First-principles data

We ran DD-PBE0 on HSE06 geometries on a complex of a F dopant on an O site and a Zr dopant on a La site in hexagonal La2O3 (charge -1, spin 1/2, on the O site with 6 La at a mean 2.73 Å, about C1 symmetry, nucleus: La with 7 O at 2.31 to 2.78 Å, 6.68 Å from the atom with the most spin) (remark: the cell is far too small for this state; the isotropic part lacks core polarization) and found that its ¹³⁹La Fermi contact hyperfine coupling is 19.5 MHz and its ¹³⁹La dipolar hyperfine term A_dip (A∥ = A_iso + 2A_dip) is -0.30 MHz.